Relaxed structures from a DFT study of an extra C atom in amorphous Ti47N33O20

They can include metastable forms, forms that only their symmetry keeps from distorting, and reference structures, such as a clean host or a free molecule. Many lattices were held, and may come from another functional. Learned potentials proposed many of the starting structures, and made any amorphous part.

A cell of the glass after its guest was taken out (40 N, 24 O and 56 Ti atoms), relaxed in r2SCAN:
120
Lattice="10.646 -0.0632 -0.068 -0.0619 10.9038 0.0341 -0.0683 0.033 10.945" pbc="T T T"
N 3.638 4.45 0.013
Ti 9.916 8.954 0.205
Ti 1.408 0.105 0.446
O 9.654 2.186 0.397
Ti 5.509 4.034 0.458
Ti 5.426 0.267 0.731
Ti 8.185 0.879 0.839
N 1.48 8.998 0.752
O 1.122 4.659 0.929
O 7.347 2.751 0.996
Ti 3.513 2.177 1.156
O 3.485 7.155 1.207
N 6.618 5.635 1.442
Ti 1.369 7.04 1.434
N 5.492 9.197 1.434
N 3.425 0.217 1.531
Ti 8.718 6.534 1.542
Ti 5.349 7.183 1.476
O 8.746 9.999 1.488
Ti 0.742 2.731 1.576
Ti 3.187 9.127 1.842
Ti 2.907 4.656 1.958
N 10.242 7.759 1.982
N 0.458 0.706 2.151
N 6.774 0.552 2.294
N 4.743 3.566 2.313
Ti 7.085 9.552 2.613
Ti 6.396 2.455 2.652
Ti 10.406 9.701 2.708
N 2.311 2.797 2.794
O 7.873 7.762 2.932
O 10.213 3.196 3.058
O 1.998 6.083 3.089
Ti 2.22 0.705 3.188
O 9.292 5.611 3.216
Ti 5.688 5.135 3.291
Ti 4.89 0.079 3.361
O 5.232 7.144 3.531
N 7.201 3.839 3.629
Ti 10.194 1.408 3.656
N 3.093 9.71 3.819
Ti 9.749 7.327 3.991
O 9.013 10.713 3.984
Ti 3.886 2.737 4.078
Ti 8.95 4.019 4.17
Ti 1.928 7.874 4.168
N 6.318 9.657 4.399
N 5.644 1.699 4.544
Ti 6.959 7.47 4.645
N 0.35 9.056 4.729
Ti 7.435 0.628 4.75
Ti 2.522 5.276 4.808
N 1.039 0.918 4.929
N 4.403 4.441 5.036
Ti 4.485 8.72 5.038
N 6.781 5.641 5.21
O 0.602 6.504 5.294
Ti 6.266 3.623 5.487
N 3.235 7.103 5.482
N 8.603 7.674 5.631
Ti 1.957 10.165 5.706
Ti 9.921 10.824 5.87
O 3.418 2.031 6.007
N 1.7 3.925 5.994
Ti 4.898 6.16 6.001
N 9.341 4.17 6.185
O 4.026 10.188 6.233
N 5.856 7.937 6.347
Ti 5.151 1.175 6.528
Ti 1.438 2.037 6.485
Ti 10.456 8.097 6.489
Ti 7.384 9.28 6.632
O 6.9 0.28 6.714
Ti 0.362 5.2 6.739
Ti 8.182 5.814 6.661
Ti 8.767 2.424 6.94
Ti 3.703 3.795 6.921
O 2.149 0.411 7.447
N 10.425 1.333 7.4
N 5.618 2.89 7.388
Ti 2.695 6.978 7.464
N 9.339 9.599 7.461
N 1.576 8.754 7.594
N 9.856 6.493 7.706
N 4.366 5.736 7.952
Ti 3.415 9.895 8.074
Ti 6.068 4.703 8.183
O 1.542 5.477 8.317
Ti 5.635 7.6 8.317
Ti 0.477 10.37 8.301
O 4.701 0.563 8.412
O 2.644 3.017 8.433
N 7.275 6.332 8.381
N 6.993 9.118 8.608
Ti 8.661 7.83 8.776
N 8.324 2 8.874
N 3.671 8.133 8.913
Ti 8.273 10.785 8.928
Ti 6.181 1.935 9.218
O 10.425 3.852 9.349
Ti 3.147 1.486 9.408
Ti 10.392 1.839 9.454
Ti -0.031 5.946 9.581
O 10.503 7.977 9.621
N 6.674 3.961 9.831
Ti 1.84 8.482 9.792
O 2.425 10.491 9.756
Ti 3.85 6.354 10.042
Ti 1.828 4.074 10.061
N 10.157 10.774 10.054
N 6.915 0.225 10.375
Ti 8.51 3.486 10.36
Ti 7.058 6.016 10.418
O 1.727 6.624 10.442
N 5.555 7.358 10.389
Ti 6.686 8.991 10.544
N 4.74 2 10.599
N 1.697 2.125 10.764
O 9.002 5.333 10.878
N 8.182 7.766 10.851

A cell of the glass after its guest was taken out (40 N, 24 O and 56 Ti atoms), relaxed in r2SCAN:
120
Lattice="10.646 -0.0632 -0.068 -0.0619 10.9038 0.0341 -0.0683 0.033 10.945" pbc="T T T"
Ti 1.359 0.008 0.24
Ti 9.911 8.916 0.227
O 9.603 2.132 0.387
Ti 5.467 4.031 0.481
Ti 5.353 0.21 0.724
N 1.517 8.981 0.728
Ti 8.086 0.872 0.858
O 1.091 4.464 0.948
O 7.309 2.743 1.008
O 3.454 7.128 1.141
Ti 3.45 2.171 1.222
N 5.424 9.147 1.27
N 6.65 5.626 1.44
Ti 1.351 7.117 1.439
Ti 5.324 7.138 1.41
Ti 8.636 6.601 1.529
O 8.648 10.002 1.487
N 3.477 0.226 1.636
Ti 0.636 2.526 1.554
Ti 3.262 9.13 1.825
N 0.568 0.49 2.027
Ti 2.858 4.66 1.951
N 10.246 7.881 2.026
N 6.676 0.523 2.3
N 4.672 3.593 2.319
Ti 6.939 9.493 2.548
Ti 6.287 2.436 2.622
N 2.233 2.676 2.833
Ti 10.182 9.87 2.846
O 7.928 7.819 2.982
O 10.107 2.944 3.098
O 1.998 6.129 3.067
Ti 2.143 0.568 3.17
O 9.343 5.588 3.154
Ti 5.698 5.145 3.285
Ti 4.841 0.104 3.446
O 5.271 7.189 3.449
N 7.195 3.743 3.624
N 3.083 9.684 3.847
Ti 9.765 7.313 3.958
O 8.947 10.824 4.032
Ti 3.895 2.76 4.101
Ti 8.939 4.025 4.082
Ti 1.911 7.926 4.166
Ti 0.973 2.82 4.324
N 6.27 9.664 4.387
N 5.612 1.707 4.55
Ti 6.961 7.463 4.635
Ti 7.366 0.633 4.708
N 0.309 9.14 4.713
Ti 2.525 5.335 4.814
N 1.177 0.991 5.018
N 4.408 4.451 5.04
Ti 4.505 8.73 5.035
N 6.78 5.629 5.164
O 0.589 6.541 5.239
Ti 6.29 3.619 5.473
N 3.248 7.141 5.459
N 8.608 7.659 5.616
Ti 10.052 0.092 5.704
Ti 1.993 10.225 5.765
N 1.655 3.842 5.92
Ti 4.904 6.158 5.992
O 3.446 2.009 6.074
N 9.364 4.167 6.079
N 5.861 7.923 6.332
O 4.024 10.181 6.27
Ti 10.453 8.115 6.43
Ti 5.172 1.19 6.543
Ti 8.205 5.802 6.622
Ti 7.383 9.248 6.616
O 6.927 0.258 6.681
Ti 0.395 5.229 6.734
Ti 1.535 2.013 6.824
Ti 3.709 3.817 6.927
Ti 8.72 2.489 6.96
N 9.31 9.646 7.331
N 10.378 1.348 7.382
N 5.633 2.897 7.389
Ti 2.663 6.971 7.426
N 1.582 8.74 7.565
O 2.165 0.343 7.66
N 9.861 6.485 7.679
N 4.376 5.704 7.942
Ti 3.471 9.875 8.136
Ti 6.099 4.69 8.162
O 1.544 5.44 8.327
Ti 5.627 7.56 8.295
Ti 0.367 10.285 8.256
O 4.745 0.589 8.408
O 2.608 2.972 8.428
N 7.298 6.306 8.356
N 6.991 9.097 8.573
Ti 8.654 7.818 8.735
N 8.285 1.998 8.894
N 3.675 8.076 8.877
Ti 8.224 10.796 8.891
Ti 6.167 1.94 9.252
O 10.392 3.823 9.325
Ti 10.334 1.812 9.434
Ti 3.179 1.441 9.455
Ti -0.083 5.937 9.577
O 10.507 8.053 9.555
N 6.643 3.97 9.843
Ti 1.856 8.474 9.789
Ti 3.808 6.324 10.024
O 2.792 10.418 9.969
N 10.131 10.75 10.03
Ti 1.787 4.046 10.088
N 5.558 7.293 10.344
N 6.872 0.201 10.357
Ti 8.474 3.478 10.378
Ti 7.089 5.997 10.396
O 1.635 6.583 10.465
Ti 6.677 8.967 10.505
N 4.716 2.005 10.649
N 1.682 2.061 10.769
N 8.216 7.752 10.799
N 3.527 4.477 10.934
O 9.014 5.317 10.86

A cell of the glass after its guest was taken out (40 N, 24 O and 56 Ti atoms), relaxed in r2SCAN:
120
Lattice="10.646 -0.0632 -0.068 -0.0619 10.9038 0.0341 -0.0683 0.033 10.945" pbc="T T T"
Ti 9.869 8.965 0.22
O 9.637 2.221 0.422
Ti 1.388 0.116 0.462
Ti 5.479 4.043 0.457
Ti 5.422 0.298 0.762
N 1.441 9.024 0.757
Ti 8.171 0.913 0.869
O 1.094 4.673 0.912
O 7.375 2.844 1.077
Ti 3.461 2.199 1.157
O 3.45 7.169 1.166
N 5.419 9.207 1.346
Ti 1.362 7.057 1.4
Ti 5.309 7.186 1.422
N 6.598 5.615 1.451
O 8.735 10.034 1.52
N 3.389 0.258 1.564
Ti 0.691 2.769 1.625
Ti 8.695 6.477 1.556
Ti 3.172 9.151 1.825
Ti 2.894 4.68 1.931
N 10.228 7.727 1.971
N 0.439 0.705 2.177
N 6.768 0.576 2.345
N 4.738 3.581 2.298
Ti 7.019 9.516 2.528
Ti 6.413 2.49 2.669
Ti 10.399 9.691 2.724
N 2.274 2.849 2.82
O 7.848 7.774 2.849
O 10.07 3.208 3.063
O 1.998 6.089 3.051
Ti 2.166 0.763 3.23
O 9.143 5.547 3.216
Ti 5.649 5.169 3.252
Ti 4.813 0.118 3.359
O 5.212 7.16 3.494
Ti 10.104 1.432 3.704
N 3.084 9.71 3.82
Ti 9.779 7.257 3.946
Ti 3.894 2.774 4.049
O 9.046 10.628 4.049
Ti 1.982 7.855 4.117
Ti 8.743 3.919 4.262
N 6.233 9.652 4.282
Ti 7.348 0.621 4.51
N 5.615 1.738 4.525
Ti 6.96 7.395 4.534
N 0.414 8.975 4.645
Ti 2.532 5.285 4.781
N 0.954 0.925 4.988
N 4.399 4.459 5.019
N 6.922 5.477 4.964
Ti 4.509 8.723 5.015
O 0.65 6.477 5.219
N 8.743 1.915 5.325
Ti 6.243 3.582 5.467
N 3.269 7.099 5.466
N 8.599 7.73 5.529
Ti 1.879 10.156 5.675
Ti 9.847 0.271 6.005
O 3.451 2.031 6.011
N 1.726 3.953 5.993
Ti 4.942 6.13 5.967
N 9.369 4.382 6.145
O 4.014 10.156 6.229
N 5.921 7.862 6.269
Ti 10.39 8.223 6.426
O 6.886 0.195 6.521
Ti 5.166 1.119 6.509
Ti 1.519 2.092 6.512
Ti 8.178 5.907 6.603
Ti 7.388 9.222 6.595
Ti 0.383 5.295 6.693
Ti 3.742 3.792 6.925
Ti 8.973 2.696 7.101
O 2.14 0.374 7.399
N 5.664 2.857 7.351
Ti 2.699 7.019 7.425
N 10.55 1.513 7.528
N 9.299 9.689 7.453
N 1.533 8.747 7.567
N 9.867 6.592 7.653
N 4.385 5.729 7.923
Ti 6.113 4.691 8.144
Ti 3.414 9.926 8.073
O 1.529 5.512 8.292
Ti 5.632 7.571 8.274
Ti 0.463 10.383 8.271
O 4.708 0.574 8.406
O 2.644 3.018 8.421
N 7.303 6.322 8.391
N 6.961 9.133 8.547
Ti 8.627 7.855 8.765
N 8.323 2.002 8.906
N 3.656 8.152 8.867
Ti 8.271 10.812 8.966
Ti 6.188 1.954 9.222
O 10.368 3.882 9.304
Ti 3.163 1.512 9.44
Ti 10.423 1.857 9.547
Ti -0.05 5.979 9.528
O 10.459 7.981 9.645
N 6.65 3.974 9.836
Ti 1.808 8.527 9.763
O 2.425 10.526 9.758
Ti 1.796 4.104 10.047
Ti 3.815 6.36 9.999
N 10.141 10.78 10.07
N 5.519 7.348 10.338
N 6.906 0.235 10.406
Ti 8.487 3.512 10.368
Ti 7.044 6.046 10.408
O 1.697 6.643 10.408
Ti 6.627 9.009 10.482
N 4.734 2.018 10.621
N 1.662 2.151 10.78
N 3.546 4.501 10.929
O 9 5.375 10.851
N 8.116 7.807 10.864

A cell of the glass after its guest was taken out (40 N, 24 O and 56 Ti atoms), relaxed in r2SCAN:
120
Lattice="10.646 -0.0632 -0.068 -0.0619 10.9038 0.0341 -0.0683 0.033 10.945" pbc="T T T"
O 8.843 5.2 0.063
N 7.961 7.861 0.176
Ti 1.451 0.101 0.337
Ti 9.98 9.061 0.29
O 9.573 2.156 0.393
Ti 5.412 3.963 0.442
N 1.507 9.027 0.62
Ti 5.384 0.274 0.748
O 1.034 4.679 0.753
Ti 8.103 0.867 0.868
O 7.326 2.827 1.081
Ti 3.41 2.219 1.221
Ti 1.312 7.121 1.254
O 3.378 7.103 1.312
N 5.326 9.164 1.334
Ti 8.963 6.67 1.429
Ti 5.217 7.168 1.415
N 3.379 0.253 1.514
N 6.374 5.548 1.466
Ti 0.568 2.645 1.552
O 8.797 10.106 1.572
Ti 3.191 9.144 1.768
Ti 2.774 4.725 1.871
N 0.523 0.586 2.036
N 10.387 8.006 2.203
N 6.769 0.536 2.335
N 4.634 3.578 2.298
Ti 7.022 9.445 2.422
Ti 6.297 2.432 2.608
N 2.142 2.864 2.863
O 7.956 7.768 2.906
O 1.848 6.095 3.009
Ti 10.268 9.961 3.005
Ti 2.12 0.749 3.127
O 9.96 3.068 3.091
O 9.32 5.619 3.133
Ti 4.805 0.083 3.302
Ti 5.618 5.107 3.251
O 5.24 7.067 3.571
N 3.031 9.663 3.726
Ti 9.802 7.289 4.03
Ti 1.888 7.899 4.038
Ti 3.903 2.785 4.07
N 6.16 9.606 4.134
Ti 8.714 4.128 4.211
O 8.919 10.679 4.158
Ti 0.807 2.952 4.313
Ti 7.271 0.611 4.546
N 5.546 1.692 4.462
Ti 7.026 7.36 4.543
Ti 2.542 5.372 4.73
N 0.4 9.068 4.784
N 0.995 1.101 4.939
N 7.007 5.413 4.948
Ti 4.532 8.71 4.928
N 4.415 4.454 4.998
O 0.659 6.553 5.247
Ti 6.39 3.423 5.414
N 3.255 7.167 5.39
N 8.263 2.088 5.542
Ti 1.888 10.3 5.501
N 8.625 7.709 5.619
Ti 9.784 0.597 5.786
N 1.703 3.918 5.864
Ti 4.981 6.143 5.875
O 3.452 2.021 5.987
N 9.506 4.442 6.035
O 3.979 10.163 6.111
N 5.95 7.895 6.232
O 6.75 0.03 6.445
Ti 5.131 1.103 6.451
Ti 10.365 8.24 6.56
Ti 1.589 2.09 6.746
Ti 0.46 5.364 6.748
Ti 8.258 5.892 6.692
Ti 7.504 9.174 6.666
Ti 3.744 3.839 6.851
Ti 8.925 2.839 7.161
N 9.359 10.01 7.186
O 2.114 0.269 7.319
N 5.654 2.842 7.301
Ti 2.684 7.057 7.318
N 10.509 1.604 7.488
N 1.462 8.675 7.707
N 4.417 5.705 7.837
N 9.953 6.589 7.859
Ti 3.475 9.957 7.983
Ti 6.161 4.628 8.096
Ti 5.713 7.501 8.206
Ti 0.413 10.424 8.221
O 1.648 5.378 8.321
O 4.736 0.57 8.357
O 2.682 2.929 8.354
N 7.328 6.236 8.478
N 7.163 8.993 8.573
N 3.776 8.163 8.675
N 8.285 1.932 8.907
Ti 8.294 10.737 8.979
Ti 8.626 7.595 9.104
Ti 6.199 1.914 9.186
O 10.261 3.851 9.285
Ti 3.209 1.495 9.487
Ti 10.346 1.799 9.509
Ti 0.093 5.766 9.638
Ti 2.022 8.584 9.675
O 2.562 10.526 9.709
N 6.557 3.9 9.813
Ti 3.808 6.241 9.753
Ti 1.866 3.988 9.964
N 10.17 10.75 10.053
O 1.858 6.731 10.266
N 5.41 7.251 10.322
N 6.882 0.162 10.371
Ti 8.388 3.463 10.384
Ti 6.922 5.928 10.498
Ti 6.471 8.962 10.462
N 4.71 1.984 10.62
N 1.635 2.118 10.747
O 10.195 7.197 10.73
N 3.515 4.501 10.899

A cell of the glass with one added C atom (1 C, 40 N, 24 O and 56 Ti atoms), relaxed in r2SCAN:
121
Lattice="10.646 -0.0632 -0.068 -0.0619 10.9038 0.0341 -0.0683 0.033 10.945" pbc="T T T"
O 8.928 5.304 -0.032
Ti 9.894 8.982 0.237
Ti 1.353 0.096 0.271
O 9.519 2.263 0.339
Ti 5.319 3.945 0.299
Ti 5.387 0.381 0.702
N 1.382 9.039 0.737
Ti 8.128 0.919 0.819
O 0.954 4.605 0.834
O 7.227 2.881 0.918
Ti 3.308 2.234 1.121
O 6.244 5.516 1.254
N 5.428 9.335 1.307
Ti 1.256 7.139 1.366
N 3.387 0.317 1.494
Ti 8.871 6.633 1.468
O 8.684 10.084 1.492
Ti 0.515 2.593 1.553
Ti 5.507 7.382 1.586
Ti 3.274 9.193 1.601
C 3.491 6.944 1.726
Ti 2.662 4.792 1.89
N 0.46 0.541 2.009
N 4.501 3.533 2.149
N 10.123 7.983 2.175
N 6.761 0.684 2.288
O 7.464 7.618 2.501
Ti 6.327 2.626 2.602
Ti 7.025 9.575 2.575
N 2.101 2.717 2.77
Ti 10.249 9.841 2.991
Ti 2.088 0.607 3.106
O 10.013 3.05 3.056
Ti 5.143 5.12 3.105
O 9.109 5.633 3.208
O 1.36 6.164 3.199
Ti 4.811 0.21 3.273
N 6.919 4.291 3.601
N 3.175 9.789 3.725
Ti 2.283 7.967 3.814
O 5.541 6.945 3.854
Ti 10.33 7.036 3.941
Ti 3.734 2.791 3.995
Ti 7.446 6.358 4.138
O 8.887 10.522 4.148
N 6.16 9.827 4.245
Ti 0.865 2.839 4.297
Ti 8.71 3.777 4.26
N 5.5 1.779 4.422
Ti 7.307 0.746 4.458
N 0.614 8.867 4.62
Ti 2.449 5.383 4.811
N 1.022 0.961 4.971
N 4.326 4.493 4.972
Ti 4.664 8.803 4.954
N 3.292 7.238 5.316
N 8.692 7.421 5.29
N 8.409 2.049 5.445
Ti 6.08 3.544 5.362
Ti 1.884 10.161 5.628
O 0.835 6.488 5.722
Ti 9.806 0.41 5.822
Ti 4.991 6.259 5.779
N 1.621 3.85 5.878
O 3.408 2.026 5.991
N 6.772 5.322 5.98
N 9.396 4.443 6.077
O 3.92 10.16 6.184
N 5.77 8.023 6.407
Ti 10.447 8.18 6.388
O 6.795 0.169 6.472
Ti 5.11 1.12 6.451
Ti 7.301 9.185 6.503
Ti 8.382 6.087 6.731
Ti 1.561 2.03 6.763
Ti 3.636 3.89 6.857
Ti 0.39 5.148 6.955
Ti 9.018 2.763 7.119
N 9.239 9.744 7.216
N 5.604 2.931 7.263
Ti 2.699 6.946 7.321
N 10.451 1.453 7.5
N 1.553 8.767 7.471
O 2.118 0.331 7.57
N 4.423 5.699 7.694
N 9.938 6.595 7.823
Ti 6.138 4.796 7.902
Ti 3.413 9.871 8.05
Ti 0.299 10.34 8.221
O 4.674 0.621 8.323
Ti 5.563 7.582 8.318
O 2.598 2.984 8.374
O 1.659 5.449 8.374
N 7.308 6.404 8.443
N 6.938 9.178 8.528
Ti 8.217 -0.022 8.81
N 8.212 2.073 8.835
N 3.61 8.037 8.811
Ti 8.638 7.965 8.765
Ti 6.092 2.048 9.103
O 10.256 3.945 9.175
Ti 3.116 1.429 9.376
Ti 10.343 1.864 9.508
O 10.487 8.327 9.465
N 6.52 4.098 9.713
Ti 10.481 5.965 9.7
Ti 1.816 8.57 9.739
O 2.677 10.403 9.884
Ti 1.753 4.135 9.985
N 10.081 10.841 10.023
N 6.85 0.314 10.336
Ti 8.329 3.552 10.281
Ti 7.024 6.125 10.355
O 1.6 6.711 10.443
N 5.488 7.401 10.444
N 4.606 2.084 10.524
Ti 3.63 6.633 10.499
Ti 6.646 9.085 10.482
N 1.568 2.156 10.695
N 3.435 4.633 10.841
N 8.162 7.845 10.805

A cell of the glass after its guest was taken out (40 N, 24 O and 56 Ti atoms), relaxed in r2SCAN:
120
Lattice="10.646 -0.0632 -0.068 -0.0619 10.9038 0.0341 -0.0683 0.033 10.945" pbc="T T T"
Ti 1.296 0.095 0.235
O 9.507 2.256 0.334
Ti 5.271 3.983 0.3
Ti 9.856 8.958 0.259
Ti 5.364 0.329 0.697
N 1.455 9.046 0.741
Ti 8.103 0.906 0.828
O 0.904 4.582 0.822
O 7.251 2.849 0.929
Ti 3.293 2.264 1.099
N 5.292 9.255 1.206
O 6.275 5.465 1.254
Ti 1.209 7.204 1.42
Ti 8.82 6.625 1.455
Ti 5.459 7.261 1.504
N 3.408 0.381 1.556
Ti 0.492 2.591 1.554
O 8.652 10.084 1.554
Ti 3.245 9.346 1.689
N 0.448 0.535 2.011
Ti 2.611 4.712 1.95
N 4.538 3.495 2.172
N 10.098 7.979 2.159
N 6.69 0.665 2.271
O 7.372 7.578 2.452
Ti 6.909 9.523 2.479
Ti 6.371 2.627 2.594
N 2.096 2.752 2.758
O 10.015 3.062 3.045
Ti 10.205 9.854 2.97
Ti 2.056 0.664 3.127
Ti 5.164 5.074 3.158
O 9.103 5.652 3.219
O 1.46 6.205 3.158
Ti 4.79 0.26 3.332
N 6.954 4.276 3.62
O 5.51 6.903 3.836
N 3.146 9.859 3.785
Ti 2.217 8.045 3.875
Ti 3.736 2.798 4.021
Ti 10.322 7.048 3.954
Ti 7.43 6.38 4.163
N 6.137 9.83 4.184
O 8.9 10.572 4.184
Ti 0.876 2.914 4.305
Ti 8.741 3.784 4.259
Ti 7.3 0.724 4.433
N 5.512 1.8 4.444
N 0.56 8.941 4.64
Ti 2.469 5.4 4.8
Ti 4.66 8.807 4.937
N 1.019 1.031 4.987
N 4.343 4.488 4.998
N 3.314 7.25 5.275
N 8.695 7.429 5.307
Ti 6.121 3.544 5.384
N 8.382 2.075 5.46
O 0.874 6.542 5.745
Ti 1.899 10.232 5.655
Ti 9.82 0.445 5.822
Ti 4.975 6.26 5.823
N 1.666 3.884 5.907
O 3.426 2.028 6.006
N 6.78 5.343 5.989
N 9.483 4.447 6.061
O 3.947 10.171 6.2
N 5.826 8.013 6.337
O 6.793 0.141 6.423
Ti 10.435 8.197 6.389
Ti 5.132 1.116 6.464
Ti 7.345 9.172 6.488
Ti 8.432 6.039 6.738
Ti 1.573 2.066 6.773
Ti 3.68 3.871 6.864
Ti 0.463 5.174 7.035
Ti 8.991 2.806 7.117
Ti 2.597 7.077 7.205
N 9.27 9.765 7.22
N 5.621 2.92 7.29
N 10.446 1.498 7.483
N 1.528 8.834 7.491
O 2.137 0.38 7.6
N 4.416 5.752 7.787
N 9.967 6.583 7.849
Ti 6.189 4.785 7.924
Ti 3.42 9.881 8.047
Ti 0.313 10.4 8.207
O 4.693 0.623 8.334
Ti 5.601 7.602 8.259
O 2.619 2.986 8.386
N 7.336 6.396 8.436
O 1.761 5.523 8.484
N 6.975 9.156 8.499
Ti 8.652 7.934 8.793
N 3.618 8.095 8.76
N 8.223 2.034 8.852
Ti 8.173 10.863 8.902
Ti 6.112 2.053 9.133
O 10.335 3.944 9.158
Ti 3.13 1.423 9.385
Ti 10.311 1.86 9.5
O 10.513 8.235 9.535
N 6.521 4.06 9.738
Ti 3.638 6.268 9.714
Ti -0.071 6.07 9.831
Ti 1.832 8.55 9.772
O 2.714 10.408 9.916
Ti 1.703 4.035 10.001
N 10.047 10.806 10.024
N 6.842 0.255 10.338
Ti 8.353 3.558 10.262
Ti 6.991 6.083 10.338
N 5.39 7.269 10.365
Ti 6.518 9.012 10.444
N 4.628 2.062 10.549
O 1.774 6.737 10.557
N 1.549 2.108 10.695
N 8.094 7.861 10.814
N 3.368 4.521 10.917
O 8.878 5.359 10.873

A cell of the glass after its guest was taken out (40 N, 24 O and 56 Ti atoms), relaxed in r2SCAN:
120
Lattice="10.646 -0.0632 -0.068 -0.0619 10.9038 0.0341 -0.0683 0.033 10.945" pbc="T T T"
Ti 1.337 0.08 0.246
Ti 5.267 3.945 0.279
Ti 9.901 8.94 0.255
O 9.526 2.234 0.352
Ti 5.362 0.301 0.663
Ti 8.106 0.884 0.837
O 0.959 4.641 0.83
N 1.452 9.036 0.76
O 7.281 2.902 0.955
Ti 3.32 2.249 1.128
N 5.322 9.221 1.129
Ti 1.264 7.155 1.408
N 3.409 0.353 1.541
Ti 8.841 6.612 1.452
Ti 5.32 7.255 1.463
O 8.677 10.061 1.55
Ti 0.515 2.579 1.569
Ti 3.3 9.284 1.696
Ti 2.675 4.749 1.926
O 3.355 7.163 1.922
N 0.472 0.538 2.015
N 6.695 0.653 2.247
N 4.557 3.524 2.163
N 10.115 7.963 2.154
O 7.369 7.54 2.397
Ti 6.912 9.476 2.432
Ti 6.357 2.627 2.569
N 2.117 2.75 2.781
Ti 10.242 9.846 2.983
Ti 2.08 0.646 3.126
O 10.029 3.047 3.063
O 9.113 5.639 3.201
O 1.4 6.154 3.214
Ti 4.813 0.238 3.306
Ti 5.141 5.055 3.253
N 6.94 4.305 3.56
O 5.49 6.899 3.807
Ti 2.296 7.988 3.829
N 3.193 9.821 3.759
Ti 10.353 7.047 3.919
Ti 3.758 2.775 4.04
Ti 7.432 6.373 4.115
N 6.151 9.791 4.139
O 8.928 10.551 4.189
Ti 0.887 2.899 4.322
Ti 8.737 3.811 4.259
Ti 7.309 0.706 4.421
N 5.525 1.77 4.433
N 0.622 8.871 4.617
Ti 2.473 5.383 4.83
N 1.041 1.009 4.992
N 4.359 4.454 5.031
Ti 4.689 8.796 4.961
N 3.339 7.229 5.274
N 8.733 7.415 5.275
N 8.335 2.088 5.449
Ti 6.193 3.486 5.378
Ti 1.916 10.181 5.616
Ti 9.825 0.444 5.821
Ti 5.003 6.232 5.817
O 0.91 6.51 5.794
N 1.686 3.854 5.931
O 3.45 1.995 6.014
N 6.824 5.318 5.952
N 9.53 4.423 6.053
O 3.962 10.154 6.2
N 5.869 7.986 6.329
O 6.814 0.107 6.391
Ti 10.488 8.179 6.372
Ti 5.156 1.095 6.466
Ti 7.383 9.149 6.478
Ti 8.476 6.028 6.696
Ti 1.584 2.034 6.78
Ti 3.72 3.829 6.866
Ti 8.99 2.796 7.1
Ti 0.492 5.144 7.077
Ti 2.6 7.077 7.192
N 9.298 9.736 7.22
N 5.669 2.894 7.282
N 10.454 1.491 7.494
N 1.562 8.83 7.481
O 2.156 0.376 7.638
N 4.458 5.719 7.769
Ti 6.247 4.758 7.891
N 9.992 6.559 7.852
Ti 3.439 9.872 8.055
Ti 0.333 10.386 8.208
O 4.72 0.614 8.331
Ti 5.624 7.587 8.251
O 2.65 2.976 8.397
N 7.366 6.415 8.375
O 1.828 5.52 8.486
N 6.993 9.156 8.483
Ti 8.714 7.96 8.746
N 3.669 8.086 8.778
N 8.248 2.043 8.865
Ti 8.198 10.863 8.905
Ti 6.141 2.059 9.129
O 10.384 3.955 9.17
Ti 3.154 1.411 9.396
Ti 10.331 1.857 9.507
Ti 3.615 6.232 9.622
O -0.088 8.298 9.586
N 6.533 4.105 9.748
Ti 1.869 8.566 9.772
Ti -0.052 6.088 9.856
O 2.787 10.4 9.944
Ti 1.724 4.014 10.008
N 10.088 10.801 10.014
Ti 7.118 6.087 10.237
N 6.869 0.247 10.333
Ti 8.361 3.536 10.293
N 5.447 7.131 10.403
Ti 6.571 8.994 10.415
N 4.652 2.077 10.548
O 1.817 6.76 10.531
N 1.571 2.109 10.712
N 8.147 7.845 10.773
N 3.402 4.561 10.897
O 8.915 5.332 10.899
